Simulation summary

| formula | space group | method | shear modulus G [GPa] | elastic modulus [GPa] | lateral contraction ratio ν | calculated density [g/cm^3] | modulus of hydrostatic compression [GPa] | universal anisotropy index A^U | experiment |
|---|---|---|---|---|---|---|---|---|---|
| Al2HfO5 | Cmcm | r2SCAN | 85.1 | 220 | 0.29 | 5.87 | 175 | 0.34 | - |
| 6H-perovskite Ba3ZnSb2O9 | - | r2SCAN | 46.3 | 123 | 0.32 | 6.65 | 115 | 0.84 | - |
| AcAuSbH | P3m1 | r2SCAN | 39.9 | 101 | 0.26 | 10.1 | 69.3 | 1.5 | - |
| MgFeAl4 | Pmma | r2SCAN | 48.4 | 121 | 0.25 | 3.25 | 76.1 | 3.7 | - |
| MgPd4Sb | Cmmm | r2SCAN | 25.8 | 73.0 | 0.41 | 9.84 | 140 | 25 | - |
| Sr2InSi2 | Cmmm | r2SCAN | 29.9 | 72.5 | 0.21 | 4.20 | 40.9 | 0.70 | - |
| YPSe4 | P-1 | r2SCAN+rVV10 | 11.5 | 29.2 | 0.27 | 4.47 | 18.6 | 3.2 | - |
| Mo5Rh4Pd | P4/mmm | r2SCAN | 146 | 373 | 0.28 | 11.4 | 279 | 0.93 | - |
| ordered Hg0.5Cd0.5Se0.5S0.5 | R3m | r2SCAN+rVV10 | 13.9 | 38.6 | 0.39 | 6.53 | 57.7 | 1.6 | - |
| RbAuF6 | R-3 | r2SCAN | 9.4 | 24.0 | 0.28 | 5.19 | 18.2 | 1.4 | - |
| Rb2Cr2O7 | C2/c | r2SCAN | 9.1 | 23.7 | 0.30 | 3.29 | 19.4 | 2.0 | Rb2Cr2O7 (triclinic, P-1): density 3.12 g/cm³ (single crystal, directly measured density, not X-ray) |
| TiGeTe6 | C2/m | r2SCAN+rVV10 | 15.6 | 38.8 | 0.24 | 6.18 | 22.5 | 2.0 | TiGeTe6 (monoclinic): density 6.39 g/cm³ (single crystal, 113 K, X-ray density) |
| LaCo12B6 | R-3m | r2SCAN | 121 | 304 | 0.26 | 7.97 | 209 | 0.13 | - |
| LaTi(PO4)2 | C2 | r2SCAN+U | 47.4 | 120 | 0.27 | 4.04 | 80.2 | 0.88 | - |
| ordered ZnTe0.25Se0.75 | P-43m | r2SCAN+rVV10 | 28.3 | 73.8 | 0.30 | 5.46 | 63.1 | 0.79 | - |
| La4Ga2O9 | P21/c | r2SCAN | 49.2 | 129 | 0.31 | 5.68 | 115 | 0.07 | - |
| Ni2Au3Zn4 | C2/m | r2SCAN | 37.5 | 104 | 0.38 | 12.7 | 148 | 1.5 | - |
| SrCa2VF8 | P2/m | r2SCAN+U | 37.9 | 98.6 | 0.30 | 3.75 | 82.0 | 0.34 | - |
| AcGaF6 | R-3m | r2SCAN | 45.0 | 119 | 0.32 | 6.67 | 111 | 0.49 | - |
| C4H12N2S2Zn | C2/c | r2SCAN+rVV10 | 4.6 | 12.1 | 0.33 | 1.77 | 11.3 | 1.2 | - |
| Ba3Rh2WO9 | P63/mmc | r2SCAN | 62.7 | 164 | 0.31 | 7.70 | 144 | 0.12 | - |
| C9H8AgN5O3S2 | P21 | r2SCAN+rVV10 | 5.5 | 14.9 | 0.35 | 2.25 | 15.9 | 0.94 | - |
| Mg2Pt3Cu | Cmmm | r2SCAN | 69.0 | 181 | 0.31 | 13.1 | 160 | 0.91 | - |
| Mg3(AsO4)2 | I-4 | r2SCAN | 62.6 | 160 | 0.28 | 4.01 | 115 | 0.30 | - |